First-principles data

r²SCAN+rVV10 run on Al2SbAs in P-4m2, S on As's site, an ordered alloy finished: net atomic charge of S from Bader analysis, defect charge state +1 = -1.66 e